Computed values

## Ba2O6SnTi (space group Fm-3m)
G0W0 from r2SCAN results
computed target G0W0 bandgap for the scissors-shifted spectrum: 4.90 eV
computed G0W0 band gap: 4.90 eV

## HgLi9 (space group R-3m)
PBEsol results
crystal density: 2.36 g/cm³
DOS(E_F): 0.50 per eV per atom